Task: estimate the r²SCAN+rVV10 result for C32H26CrN6S8 (space group P-1).
Answer: ⟨q_Bader⟩(N) -1.42 e, ⟨q_Bader⟩(H) 0.07 e, ⟨q_Bader⟩(Cr) 1.88 e, ⟨q_Bader⟩(C) 0.07 e and ⟨q_Bader⟩(S) 0.30 e

Q: What does r²SCAN+U shifted to the HSE06 gap give for BaMo2O16P4 (space group P21/c)?
A: The principal refractive index at 589 nm (axis inclined 17° to c) is 1.80, the n_b(589 nm) is 1.85 and the principal refractive index at 589 nm (22° from a) is 1.94.

Task: estimate the DFT (r2SCAN) result for TiRh4Zn2Ge (space group P4/mmm).
Answer: g(E_F) 0.26 per eV per atom

Q: What does r²SCAN+rVV10 give for As4K6W (space group P63mc)?
A: The ⟨q_Bader⟩(K) is 0.76 e, the ⟨q_Bader⟩(W) is 0.93 e and the ⟨q_Bader⟩(As) is -1.37 e.

Q: What does DFT (r2SCAN) give for Pd5Pt4Zn (space group Pmmm)?
A: The E_f is -0.1 eV per atom.

Task: estimate the r²SCAN+rVV10 shifted to the HSE06 gap result for Cl2F4SnTl2 (space group C2/m).
Answer: static refractive index n(0) 1.84, optical permittivity ε_opt 3.39, index of refraction at 589 nm 1.88, optical anisotropy Δn in the long-wavelength limit 0.052, Δn at 589 nm 0.056 and Abbe value 30

Task: estimate the DFT (r2SCAN) result for Cs2GaO3Rb (space group C2/m).
Answer: E_hull 10 meV per atom, E_coh per atom 3.62 eV per atom and density 4.97 g/cm³

Task: estimate the DFT (r2SCAN) result for Al2C2TaTi3 (space group P3m1).
Answer: stiffness coefficient c11 346 GPa, stiffness coefficient c12 75.9 GPa, stiffness coefficient c13 79.2 GPa, stiffness coefficient c33 302 GPa, stiffness coefficient c44 131 GPa and stiffness coefficient c14 -3.5 GPa

Task: estimate the DFT (r2SCAN) result for CsInO7P2 (space group P21/c).
Answer: hydrostatic pressure coefficient of the energy gap 92.8 meV/GPa, calculated band gap volume deformation potential -5.12 eV and bulk modulus −V(∂P/∂V) 55.1 GPa

Task: estimate the DFT (r2SCAN) result for Sr2AuGeSi2 (space group Fmmm).
Answer: unscreened plasma energy of the conduction electrons 1.79 eV, smallest principal value of unscreened ħω_p 1.37 eV, energy of the lowest-lying plasmon 12.96 eV, solar absorptivity of the opaque material 57 %, visible light transmission (VLT) through a 10 nm film 26 % and hyperbolic bandwidth 0.00 eV

Task: estimate the DFT (r2SCAN) result for HfRu6Zr5 (space group Immm).
Answer: wavelength of the reflectance dip 460 nm and R_min at the reflectivity dip 48 %

Task: estimate the DFT (r2SCAN) result for Ag4Se2Te (space group P1).
Answer: incompressibility 40 GPa

Task: estimate the DFT (r2SCAN) result for CoPt5Bi (space group P4/mmm).
Answer: atomic volume 17 Å³ per atom

Task: estimate the DFT (r2SCAN) result for As2Ni3Y (space group P-3m1).
Answer: g(E_F) 0.54 per eV per atom

Task: estimate the DFT (r2SCAN) result for CoScZn2 (space group Cmcm).
Answer: net magnetization 0.0 μB per atom

Task: estimate the DFT (r2SCAN) result for Ca3Ga9Ru2 (space group Immm).
Answer: incompressibility 83 GPa